Computed values

compound	symmetry	system	method	result
CoScBN	P4/nmm	In atom occupying a Sc lattice site (In$_{Sc}$), 1 in 8	r2SCAN+SOC	density of states within about 0.4 eV of the Fermi energy 0.300 states/eV per atom
Ti$_{3}$S$_{4}$Se$_{2}$	P3m1	-	optB88-vdW	density of states within about 0.4 eV of the Fermi energy 0.273 states/eV per atom
CrNb$_{2}$Ta$_{3}$C$_{6}$	P3m1	Ni atom occupying a Cr lattice site (Ni$_{Cr}$), 1 in 4	optPBE-vdW	density of states within about 0.4 eV of the Fermi energy 0.408 states/eV per atom; spin polarization around the Fermi energy -2.03 %; max. atomic spin moment m$_{s}$ 1.970 Bohr magnetons
ordered Ta$_{0.625}$Nb$_{0.375}$C	P4/mmm	neutral Ta vacancy (V$_{Ta}$) (site 2 of 2), 32-atom cell	r2SCAN+SOC	density of states within about 0.4 eV of the Fermi energy 0.307 states/eV per atom
W$_{15}$Pd	R-3m	far pair	vdW-DF3-opt1	density of states within about 0.4 eV of the Fermi energy 0.602 states/eV per atom
ULiN$_{2}$	I4$_{1}$/amd	O atom occupying a N lattice site (O$_{N}$), 1 in 16	GGA-PBEsol	density of states within about 0.4 eV of the Fermi energy 0.957 states/eV per atom; spin polarization around the Fermi energy 69.42 %; net spin magnetisation per cell 9 Bohr magnetons; max. atomic spin moment m$_{s}$ 0.956 Bohr magnetons
ScY$_{2}$MgC	P4/mmm	Hf atom occupying a Sc lattice site (Hf$_{Sc}$), 1 in 6	DFT-LDA	density of states within about 0.4 eV of the Fermi energy 0.893 states/eV per atom
h-GaTe	-	Cl atom occupying a Ga lattice site (Cl$_{Ga}$), 1 in 16	SG4	density of states within about 0.4 eV of the Fermi energy 0.199 states/eV per atom